Computed values

Calculations on Zr2Ir [I4/mcm] with LDA yield a density of 10.80 g/cm³, an energy above competing phases of 5 meV/atom and a states at Fermi level of 1.27 per eV per atom.
With HSE06, as a correction to r2SCAN, we obtain for the (01-12) surface of Sc2In4O9 [P-3c1] an electron affinity by HSE06 of 2.82 eV and an ionisation energy by HSE06 at the most stable face of 6.88 eV.
With r2SCAN+rVV10, we obtain for the (10-11) surface of Sc2InSe [P63/mmc] a surface energy of 1.0 J/m2.
With r²SCAN, we obtain for Ba3NiTa2O9 (barium nickel tantalate) [P-3m1] a shear modulus of 86 GPa and a Young's modulus of 218 GPa.
With a hydrogen-like model (on r2SCAN's band mass), we obtain for an interstitial silver atom (Ag_i) in In3AlO6 [R-3] (remark: a hydrogen-like estimate) a defect's donor level, below the conduction-band bottom of 0.03 eV.
With r²SCAN, we obtain for MgNi4O8 [R-3m] a bulk modulus of 119 GPa.
With r²SCAN, we obtain for Ca6Ag2Al [Immm] a density of 2.87 g/cm³, an energy above competing phases of 24 meV/atom, a cohesive energy of 2.63 eV/atom and a states at Fermi level of 0.68 per eV per atom.
Calculations on CuAlGeSe4 [I-4] with r²SCAN yield an electronic permittivity by r2SCAN of 8.30.
Calculations on HfWO4 [P2/c] with r²SCAN yield a net moment of 0.0 μB/atom.
With the study of a defect (r2SCAN, against HSE06's band edges), we obtain for an interstitial cobalt atom (Co_i) in cotunnite-type calcium fluoride a defect's formation energy in mid-gap, under the growth that favours it of 4.46 eV and an interstitial's formation energy in mid-gap, from its element of 4.46 eV.
With r²SCAN, we obtain for SrMg9Ga3 [C2/m] a bulk modulus of 43 GPa.
With r2SCAN+rVV10, we obtain for the (001) surface of Hf2ZrO [Cc] a surface energy of 2.2 J/m2.
Calculations on the (112) surface of NaCaYCdF8 [I-4m2] with r²SCAN yield a surface energy of 0.5 J/m2.
With r²SCAN, we obtain for ScZr4Se8 [R-3m] a density of 5.51 g/cm³, an energy above competing phases of 2 meV/atom, a cohesive energy of 5.27 eV/atom and a states at Fermi level of 0.38 per eV per atom.
With r2SCAN+rVV10, we obtain for ZnIn3AsSe4 [P1] a net moment of 0.0 μB/atom.
Calculations on S vacancy in MgCd2S3 [Cmc21] with r2SCAN, against HSE06's band edges yield a defect's donor level, below the conduction-band bottom of 1.42 eV and a defect's deepest level, from the nearer band edge of 1.42 eV.